First-principles data

We ran r2SCAN with semicore states on an In atom (bonded to 5 O at 2.00 to 2.43 Å) in a-InGaZnO4 (low density, 4.75 g/cc) (defect-free, quenched sample 6) (remark: such values missed their lab check, which had only other elements; a learned potential made the glass) and found that its quadrupole coupling C_Q of ¹¹⁵In is -366 MHz.